Task: estimate the r2SCAN meta-GGA result for gallium titanium oxide (Ga5TiO4) (P-1, triclinic).
Answer: crystallographic density Dx 5.06 g/cm³, decomposition energy ΔEd (compound minus competing phases) 64 meV atom⁻¹, energy of cohesion 4.67 eV/atom and DOS(EF) 0.06 per eV per atom